- α-lead(II) oxide in #129, freestanding sheet, 4 layers thick: revPBE E_vac − E_CBM 2.36 eV
- YOI (yttrium oxyiodide) in #129, freestanding sheet, 1L: PBE+D3(BJ) theoretical E_gap 3.53 eV
- BiSb3Se6 in #8, freestanding sheet, 1L: MACE-MPA-0+D3(BJ) (machine-learned potential) energy of cleavage 0.35 J m⁻²
- ordered Ge0.75Si0.25O2 in #5, neutral vacant Ge site (Va_Ge) (site 2 of 2), 24-atom simulation cell, with respect to the elemental phases: DFT (PBE) ΔE_f 8.69 eV